Computed values

antiferrodistortive SrTiO$_{3}$, vacancy–La defect pair (VTi–LaSr), charge -3, atom: Sr with 12 O at 2.52 to 3.05 Å, 3.2 Å from the defect by r2SCAN ΔSCF (remark: such values missed their lab check, which had only other elements) -> binding-energy shift of the Sr 3d photoemission peak from its position in the defect-free material 0.07 eV, Sr 3d initial-state CLS vs. defect-free bulk 0.08 eV, final-state contribution to the Sr 3d core-level shift relative to the perfect crystal -0.01 eV
monoclinic ZrO$_{2}$ (space group P2$_{1}$/c), Sr–Cl defect pair (SrZr–ClO), charge +3, on the O site with 3 Zr at 2.05 to 2.16 Å, atom: Sr with 7 O at 2.24 to 2.82 Å and 1 Cl at 3.09 Å, part of the defect by PBEsol ΔSCF on r2SCAN geometries (remark: such values missed their lab check, which had only other elements) -> Sr 3d binding energy minus that of strontium substituting for zirconium in charge state -2 2.26 eV